Calculated properties

Within at 0 K, r2SCAN, InSi$_{3}$C$_{3}$N (Pm, monoclinic) is found to have a max. clamped EO coefficient r$_{ij}$ of 0.63 pm/V, a highest ratio of constant-strain n³r to relative permittivity along the field of 1.02 pm/V and a clamped n³r along the optimal direction of 11.3 pm/V.
the (0 1 1) Cu$_{2}$ZnSiSeS$_{3}$ surface (P1, triclinic) was studied in r2SCAN, where its surface energy σ equals 0.47 J/m2.
Ba3Si6O9N4 (P3) (gap: G0W0, wavelength: 365, pitch: 164, height: 292) was studied in r2SCAN with the gap of G0W0@r2SCAN, with independent particles, where its n (film, λ = 365 nm) equals 1.74 and its imaginary part of the film's refractive index at 365 nm equals 0.00.
Within r2SCAN, of the electrons alone, at long wavelengths, Ba$_{5}$In$_{4}$Sb$_{6}$ (Pmmn, orthorhombic) is found to have a double refraction of 0.147 and an optical refractive index of 3.498.
Sr$_{2}$CoTeO$_{6}$ (P2$_{1}$/c, monoclinic) was studied in r2SCAN+U, where its rigidity modulus equals 57 GPa and its Young's modulus E equals 151 GPa.
Within Boltzmann equation in r2SCAN, Ba$_{2}$ZnWO$_{6}$ (Fm$\bar{3}$m, cubic) is found to have a r2SCAN coherence fraction κ$_{C}$/(κ$_{P}$ + κ$_{C}$) at 300 K of 7.10 %, a max/min LTC anisotropy at 300 K (DFT-r2SCAN + BTE) of 1.00, a smallest eigenvalue of the κ$_{L}$ tensor at 300 K (r2SCAN-BTE) of 4.56 W/(m·K), a mean relative phonon linewidth at 300 K (r2SCAN) of 2.2 % and an orientation-averaged phonon thermal conductivity at 300 K from r²SCAN Boltzmann transport calculations of 4.56 W/(m·K).
Within r2SCAN, Sr4GaSn3 (Amm2) is found to have a net spin moment of 0.00 Bohr magnetons per atom.
Within G0W0@r2SCAN (with r2SCAN's spin-orbit coupling added), phoenicochroite (Pb$_{2}$CrO$_{5}$) is found to have a theoretical minimum direct band gap (G0W0+SOC) of 3.68 eV and a theoretical energy of the minimum direct gap above E$_{g}$ in G₀W₀ with SO coupling of 0.23 eV.
Within r2SCAN+rVV10, the (0 0 1) LiCu$_{2}$O$_{2}$ surface (Pnma, orthorhombic) is found to have a valence band maximum below the vacuum level of 4.01 eV.
Cu$_{2}$InBSe$_{4}$ (I$\bar{4}$, tetragonal) was studied in r2SCAN+rVV10, where its theoretical bandgap equals 0.99 eV.
CuCd$_{2}$GaS$_{4}$ (Cm, monoclinic) was studied in r2SCAN, where its bulk modulus equals 64 GPa.
ordered MgTe$_{0.5}$Se$_{0.5}$ (R3m, rhombohedral) was studied in r2SCAN+rVV10, where its bulk modulus equals 43 GPa.
Zn$_{3}$CoFe$_{8}$O$_{16}$ (R3m, rhombohedral) was studied in r2SCAN+U, where its net spin moment equals 0.00 Bohr magnetons per atom.
Within Boltzmann equation in the hybrid HSE06, Bi$_{2}$NiO$_{6}$ (P4$_{2}$/mnm, tetragonal) (temperature: 300) (remark: without scattering by spins) is found to have a direction-averaged lattice thermal conductivity κ$_{lat}$ at 300 K from the HSE06 phonon BTE of 12.68 W/(m·K), a HSE06 Boltzmann-transport lattice thermal conductivity κ$_{l}$ along the poorest-conducting direction at 300 K of 12.12 W/(m·K) and a highest-to-lowest directional ratio of lattice thermal conductivity κ$_{l}$ at 300 K obtained by solving the BTE with HSE06 of 1.14.
Within PBEsol with the coupling to phonons, Sc$_{2}$TiN$_{3}$ (I4/mmm, tetragonal) is found to have a γ of 4.32 mJ/(mol K²).
MgAl$_{2}$O$_{4}$ spinel (Fd$\bar{3}$m, cubic) was studied in r2SCAN+U, where its theoretical bandgap equals 6.20 eV.
Within Boltzmann equation in r2SCAN+D4, GeSiTe$_{3}$ (P$\bar{3}$1m, trigonal) is found to have a ratio of coherence conductivity κ$_{c}$ to total lattice thermal conductivity κ$_{L}$ at 300 K (BTE with the r2SCAN functional) of 5.36 % and a mean relative phonon linewidth at 300 K (dispersion-corrected r2SCAN) of 2.1 %.
mcbirneyite (Cu$_{3}$V$_{2}$O$_{8}$) was studied in r2SCAN+U, where its r2SCAN+U BTE phonon MFP at 50% thermal conductivity accumulation at 300 K equals 6.7 nm, its relative weight of four-phonon processes in the scattering of heat-conducting phonons at 300 K (r2SCAN+U Boltzmann transport) equals 22.7 % and its relative increase in r²SCAN+U κ$_{ph}$ at T = 300 K with isotope scattering switched off equals 0.34 %.
the (1 1 0) Mg$_{3}$Ag$_{2}$ surface (I4/mmm, tetragonal) was studied in r2SCAN, where its surface energy σ equals 0.90 J/m2.
the (0 3 2) Hg$_{5}$Pb surface (Pmmn, orthorhombic) was studied in PBEsol, where its surface energy σ equals 0.35 J/m2.
Within r2SCAN, ScZr$_{4}$Te$_{8}$ (C2/m, monoclinic) is found to have a rigidity modulus of 28 GPa and a Young's modulus E of 69 GPa.
Rb$_{3}$AuSn$_{4}$ (Pmmn, orthorhombic) was studied in r2SCAN+rVV10, where its net spin moment equals 0.00 Bohr magnetons per atom.
U$_{2}$NiGe$_{2}$ (C2/m, monoclinic) was studied in r2SCAN, where its enthalpy of formation equals -0.43 eV atom⁻¹.
Within r2SCAN, ScHfGaGe3 (Amm2) is found to have a cell volume per atom of 17.9 Å³/atom.